First-principles data

We ran optB86b-vdW on a (001) film of Zr2Ag (about 12 Å thick) and found that its vacuum work function is 3.94 eV.

In the lab, CuO (tenorite, C2/c) shows a work function of 5.3 eV. When the (101) face of cupric oxide (P4_2/mmc, no. 131) (10.1 Å thick) is calculated with PBEsol, the vacuum work function is 5.47 eV.

When a (010) film of Al2Ti (thickness ≈ 12 Å, Ni substituted for the outermost Al) is calculated with PBE, the vacuum work function is 3.76 eV.

We ran PBEsol on the (100) face of Al3Co2 (C2/m, no. 12) (11.1 Å thick) and found that its vacuum work function is 4.11 eV.

We ran PBE on the (0001) face of Ag2Li (P-3m1, no. 164) (13.7 Å thick) and found that its vacuum work function is 3.98 eV.

We ran PBE on the (11-20) face of CuNaAs (P6_3/mmc, no. 194) (8.1 Å thick) and found that its vacuum work function is 4.44 eV.

We ran LDA on the (100) face of NiZrSi2 (Pmn2_1, no. 31) (3.8 Å thick) and found that its vacuum work function is 4.63 eV.

We ran PBE+D3(BJ) on a sheet of TiSnSe4 (P2/m) (2 layers) and found that its vacuum work function is 5.72 eV.